First-principles data

Within r2SCAN+rVV10, the reaction SiHCl3(g) → SiCl3* + H* (dissociative adsorption; SiCl3 goes to the C atom and H to the Si atom) at an atom of a step's edge and the lower terrace's nearest (bare C and bare Si) on 4H-polytype SiC, (0001) surface with bilayer steps, remaining dangling bonds terminated by H (periodic surface cell, 2.62 nm²) is found to have a r(Si-C), bond formed, in the product geometry of 1.93 Å and a r(H-Si), bond formed, in the product geometry of 1.48 Å.